rhombohedral MnO₆Ti₂Zn in R3, #146 by Boltzmann equation in r2SCAN (remark: without scattering by spins) -> ratio of the lattice thermal conductivity in r2SCAN at 300 K in the best direction to that in the worst 1.21, lattice thermal conductivity in r2SCAN at 300 K in the worst direction 5.18 W/(m K), mean lattice thermal conductivity at 300 K by the Boltzmann equation in r2SCAN 5.89 W/(m K)
AgCuHgGeTe4 in I-4 by Boltzmann equation in r2SCAN (remark: without scattering by electrons) -> ratio of the lattice thermal conductivity in r2SCAN at 300 K in the best direction to that in the worst 1.01, lattice thermal conductivity in r2SCAN at 300 K in the worst direction 1.41 W/(m K), mean lattice thermal conductivity at 300 K by the Boltzmann equation in r2SCAN 1.42 W/(m K)
monoclinic Mg₅O₆V in C2/m, #12 by Boltzmann equation in r2SCAN (remark: without scattering by spins) -> ratio of the lattice thermal conductivity in r2SCAN at 300 K in the best direction to that in the worst 1.2, lattice thermal conductivity in r2SCAN at 300 K in the worst direction 28.01 W/(m K), mean lattice thermal conductivity at 300 K by the Boltzmann equation in r2SCAN 30.43 W/(m K)
Pb2Tm6MnS14 in P3 by Boltzmann equation in r2SCAN (remark: without scattering by spins) -> ratio of the lattice thermal conductivity in r2SCAN at 300 K in the best direction to that in the worst 1.48, lattice thermal conductivity in r2SCAN at 300 K in the worst direction 0.56 W/(m K), mean lattice thermal conductivity at 300 K by the Boltzmann equation in r2SCAN 0.65 W/(m K)
tetragonal AgCu₂S₄Sb in I4̄2m, #121 by Boltzmann equation in r2SCAN (remark: without scattering by electrons) -> ratio of the lattice thermal conductivity in r2SCAN at 300 K in the best direction to that in the worst 1.25, lattice thermal conductivity in r2SCAN at 300 K in the worst direction 1.30 W/(m K), mean lattice thermal conductivity at 300 K by the Boltzmann equation in r2SCAN 1.52 W/(m K)
monoclinic AgBa₆O₂ in C2/c, #15 by Boltzmann equation in r2SCAN (remark: without scattering by electrons; metallic, and in good metals electrons carry most of the heat; the lattice part leaves out scattering by electrons, so may be too high) -> ratio of the lattice thermal conductivity in r2SCAN at 300 K in the best direction to that in the worst 1.24, lattice thermal conductivity in r2SCAN at 300 K in the worst direction 0.45 W/(m K), mean lattice thermal conductivity at 300 K by the Boltzmann equation in r2SCAN 0.50 W/(m K)
orthorhombic CoO₆Y₃ in Cmc2₁, #36 by Boltzmann equation in r2SCAN (remark: without scattering by spins) -> ratio of the lattice thermal conductivity in r2SCAN at 300 K in the best direction to that in the worst 1.67, lattice thermal conductivity in r2SCAN at 300 K in the worst direction 2.91 W/(m K), mean lattice thermal conductivity at 300 K by the Boltzmann equation in r2SCAN 3.72 W/(m K)
monoclinic CdCu₂SSe₃Sn in Cm, #8 by Boltzmann equation in r2SCAN (remark: without scattering by electrons) -> ratio of the lattice thermal conductivity in r2SCAN at 300 K in the best direction to that in the worst 1.21, lattice thermal conductivity in r2SCAN at 300 K in the worst direction 4.46 W/(m K), mean lattice thermal conductivity at 300 K by the Boltzmann equation in r2SCAN 4.85 W/(m K)
CdFeO4 in P2/c by Boltzmann equation in r2SCAN (remark: without scattering by spins) -> ratio of the lattice thermal conductivity in r2SCAN at 300 K in the best direction to that in the worst 2.52, lattice thermal conductivity in r2SCAN at 300 K in the worst direction 1.92 W/(m K), mean lattice thermal conductivity at 300 K by the Boltzmann equation in r2SCAN 3.10 W/(m K)
monoclinic AlCu₃In₂Se₆ in C2, #5 by Boltzmann equation in r2SCAN -> ratio of the lattice thermal conductivity in r2SCAN at 300 K in the best direction to that in the worst 1.07, lattice thermal conductivity in r2SCAN at 300 K in the worst direction 4.31 W/(m K), mean width of the phonons, as a share of their frequency, in r2SCAN at 300 K 2.8 %, mean lattice thermal conductivity at 300 K by the Boltzmann equation in r2SCAN 4.50 W/(m K)
rhombohedral AlCr₃Mn₂Se₈ in R3̄m, #166 by Boltzmann equation in r2SCAN (remark: without scattering by spins) -> ratio of the lattice thermal conductivity in r2SCAN at 300 K in the best direction to that in the worst 1.06, lattice thermal conductivity in r2SCAN at 300 K in the worst direction 9.30 W/(m K), mean lattice thermal conductivity at 300 K by the Boltzmann equation in r2SCAN 9.65 W/(m K)
ilmenite-type MnO₃Sn by Boltzmann equation in r2SCAN (remark: without scattering by spins) -> ratio of the lattice thermal conductivity in r2SCAN at 300 K in the best direction to that in the worst 1.35, lattice thermal conductivity in r2SCAN at 300 K in the worst direction 6.11 W/(m K), mean lattice thermal conductivity at 300 K by the Boltzmann equation in r2SCAN 7.54 W/(m K)